| Formula | Space group | System | Method | Remark | Result |
|---|---|---|---|---|---|
| monoclinic Sn4TeS3 | Pm, #6 | - | r2SCAN+rVV10 | - | mass density 5.42 g/cm³; energy relative to competing phases 32 meV atom⁻¹; cohesive energy of the solid 3.63 eV atom⁻¹ |
| orthorhombic SnS | Pmn21, #31 | - | the RPA on parting layers (on PBEsol's orbitals, with r2SCAN+rVV10's spacing and relaxation) | - | exfoliation energy in the random phase approximation 28.5 meV Å⁻² |
| tetragonal Zr2Ge | I4/mcm, #140 | (110) surface | r²SCAN | - | surface energy σ 2.25 J m⁻² |
| monoclinic W2ErKO8 | C2/c, #15 | neutral tungsten vacancy | r²SCAN | 4f moments left out | change in total supercell magnetisation on introducing a vacancy 0.00 μB |
| tetragonal MoSi | P4/nmm, #129 | - | r²SCAN | - | modulus of rigidity 158 GPa; E 387 GPa |
| Ti3VO | Pm-3m | (111) surface | r²SCAN | - | surface energy σ 2.07 J m⁻² |
| orthorhombic NiGd2BaO5 | Immm, #71 | - | HSE | - | calculated energy gap 3.57 eV |
| Hf3Se4 | P63/m | - | r2SCAN+rVV10 | - | formation energy -1.39 eV atom⁻¹ |
| orthorhombic Zr3N4 | Pnma, #62 | beryllium in an interstitial position | r²SCAN | - | ΔV on adding one Be atom 6.0 Å³; change in the cell's net magnetic moment due to a single beryllium interstitial 0.00 μB |
| HfGe | Cmcm | - | r²SCAN | - | formation energy -0.67 eV atom⁻¹ |
| triclinic TiCu7Y24O48 | P1, #1 | - | r2SCAN+U | - | volume 12.9 Å^3/atom |
| Ce3YAu8In4 | R-3m | - | r²SCAN | - | volume 22.2 Å^3/atom |
| Th2SiI2 | P-3m1 | - | vdW-DF3-opt2 | - | area-normalized exfoliation energy 15.64 meV Å⁻² |
| Hf3TiN | C2/m | (20-1) surface | r²SCAN | - | E_vac − E_F 4.18 eV |
| monoclinic TaHf5N6 | C2/m, #12 | compare: mixture | DFT-LDA | - | volume V calculated within the local density approximation (LDA) 10.98 Å^3/atom; E_form calculated within the LDA -1.973 eV atom⁻¹ |
| tetragonal ZnCu2Ni | P4/mmm, #123 | - | r²SCAN | - | mean E_vac for a set of vacancies 1.23 eV |
| hexagonal AlPt2Y | P63/mmc, #194 | (10-12) surface | r²SCAN | - | surface energy σ 1.48 J m⁻² |
| tetragonal Bi3Ba5O | I4/mcm, #140 | - | r2SCAN+rVV10 | - | mass density 6.40 g/cm³; energy relative to competing phases 4 meV atom⁻¹; cohesive energy of the solid 3.99 eV atom⁻¹ |
| hexagonal ZnCaOS | P63mc, #186 | tin dopant on a calcium site | the study of a defect (r2SCAN, along one configuration coordinate) | - | FWHM of the defect emission band at 300 K 0.52 eV; Huang-Rhys factor of the defect 13.7 |
| rhombohedral Nb2TaC2 | R-3m, #166 | - | r²SCAN | - | modulus of rigidity 148 GPa; E 373 GPa |
| antiperovskite SnMn3N | - | (111) surface | r²SCAN | - | E_vac − E_F 4.55 eV |
| Ba2In2O5 | P21/c | - | r²SCAN | - | mass density 4.72 g/cm³; energy relative to competing phases 185 meV atom⁻¹; cohesive energy of the solid 4.70 eV atom⁻¹ |
| trigonal Pd2LaBaSb2 | P-3m1, #164 | - | r2SCAN+rVV10 | - | calculated energy gap 0.00 eV |
| orthorhombic CrYO3 | - | - | r2SCAN+rVV10 | - | Wulff shape elongation 1; equilibrium crystal shape (ECS) flatness 1.03; mean surface energy of the equilibrium morphology 1.992 J m⁻²; E_form (5 nm NP) -3.101 eV atom⁻¹ |